First-principles data

At the B2GP-PLYP-D3(BJ)//ωB97X-D3(BJ) level, the gas-phase ion-pair formation e⁻ + InCl2(NEt2) → InCl2⁻ + NEt2⁺ (rearranged) + e⁻ (remark: not checked against measurements) shows a thermochemical reaction threshold ΔE(0 K) of 4.16 eV.
At the r²SCAN-D4//ωB97X-D3(BJ) level, the gas-phase dissociative ionization e⁻ + MnCp(OH) → MnCp + OH⁺ + 2 e⁻ (remark: not checked against measurements) shows a thermochemical reaction threshold ΔE(0 K) of 17.02 eV.
At the B2GP-PLYP-D3(BJ)//ωB97X-D3(BJ) level, the gas-phase dissociative electron attachment e⁻ + ReO3(OMe) → ReO2(OMe)⁻ + O (remark: not checked against measurements) shows a thermochemical reaction threshold ΔE(0 K) of 4.59 eV.
At the CCSD(T)//ωB97X-D3(BJ) level, the gas-phase dissociative electron attachment e⁻ + AsH2(NEtMe) → AsH2⁻ + NEtMe (remark: not checked against measurements) shows a thermochemical reaction threshold ΔE(0 K) of 1.04 eV.
At the PBE0-D3(BJ)//ωB97X-D3(BJ) level, BCl2⁻ formation through loss of neutral NH3 in DEA to gaseous BCl2(NH3) (remark: not checked against measurements) shows a thermochemical reaction threshold ΔE(0 K) of 0.01 eV.
According to ωB97M-V//ωB97X-D3(BJ), the electron-attachment-induced cleavage of vapor-phase HNCO into neutral HNC and the atomic oxygen anion (parent molecule: isocyanic acid) (remark: not checked against measurements) has a thermochemical reaction threshold ΔE(0 K) of 4.28 eV.
At the ωB97M-V//ωB97X-D3(BJ) level, the F-loss channel forming CF3CO⁻ in DEA to gaseous CF3COF (parent molecule: trifluoroacetyl fluoride) (remark: not checked against measurements) shows a thermochemical reaction threshold ΔE(0 K) of 3.50 eV.
According to ωB97M-V//ωB97X-D3(BJ), the gas-phase dissociative ionization e⁻ + RuCp(allyl)(CO) → Ru(allyl)(CO) + Cp⁺ + 2 e⁻ (remark: not checked against measurements) has a thermochemical reaction threshold ΔE(0 K) of 12.60 eV.